First-principles data

Crystal & Space group & Case & Method & Remark & Result \\
\hline
sigma-Ni$_2$P$_2$O$_7$ & - & - & HSE06 & not the ground state & ΔH$_f$ -2.08 eV per atom \\
Pt5Ag6 & Cm & Al substituting for Pt (next to 8 Ag and 4 Pt), 1 in 15 & HSE06 & - & electronic DOS in a window of about ±0.4 eV centered on the Fermi energy 0.353 states/eV per atom \\
Mo$_2$NbHf$_3$N$_6$ & R3, #146 & W$_{\mathrm{Nb}}$, substitution level 1/4 & HSE06 & - & electronic DOS in a window of about ±0.4 eV centered on the Fermi energy 0.182 states/eV per atom \\
K2HSBr & P21/m & (010) surface, 9.6 Å film & HSE06 & - & E$_{vac}$ − E$_{VBM}$ 5.58 eV \\
Nb$_6$Mg$_3$O$_{11}$ & P-3m1, #164 & Cr$_{\mathrm{Mg}}$ (6-fold site), substitution level 1/6 & PBEsol & doubtful & total magnetic moment per cell 2.097 μB \\
CdHgSe2 & P3m1 & neutral Cd-on-Hg antisite (site 2 of 3), 36-atom cell & LC-ωPBE+SOC & - & calculated largest eigenvalue gap in the neighborhood of the Fermi level 4.819 eV; calculated electronic gap between occupied and empty levels 4.819 eV \\
AlV$_6$Ge & Pm-3, #200 & As$_{\mathrm{Ge}}$, substitution level 1/4 & r2SCAN & - & electronic DOS in a window of about ±0.4 eV centered on the Fermi energy 1.171 states/eV per atom; spin polarisation of the electronic states near the Fermi level -16.28 %; total magnetic moment per cell 8.487 μB; largest atomic spin magnetic moment 0.305 μB \\
InMg$_2$SrGe & I4mm, #107 & Pb$_{\mathrm{Mg}}$, substitution level 1/10 & HSE06 & - & electronic DOS in a window of about ±0.4 eV centered on the Fermi energy 0.299 states/eV per atom \\